Computed values

O5V2 (No. 12), Fe_V
functional: r2SCAN+rVV10, against HSE06's band edges
defect donor level below the conduction band edge: 2.11 eV
acceptor ionization energy: 2.08 eV
depth of the defect's deepest level from the nearer band edge: 1.05 eV

Ca2O3Sr (No. 164), Ag_i
functional: r2SCAN, against HSE06's band edges
defect donor level below the conduction band edge: 0.48 eV
depth of the defect's deepest level from the nearer band edge: 0.53 eV

cubic pyrochlore Ge2O7Sc2, H_i
functional: r2SCAN, against HSE06's band edges
defect donor level below the conduction band edge: 1.68 eV
depth of the defect's deepest level from the nearer band edge: 1.68 eV
acceptor ionization energy: 3.92 eV
defect formation energy of the +1 hydrogen interstitial at the valence band edge with respect to gaseous H2: -1.40 eV

SrZn2O3 (Immm), interstitial Li
functional: a hydrogen-like model (on r2SCAN's band mass)
remark: a hydrogen-like estimate
defect donor level below the conduction band edge: 0.01 eV
depth of the defect's deepest level from the nearer band edge: 0.01 eV